First-principles data

a MnPt$_2$Cu$_6$(1 0 0) slab (C2/m) (21.0-Å-thick slab) was studied in DFT (PBEsol) (remark: not the ground state), where its magnetic moment equals 0.4 Bohr magnetons per atom.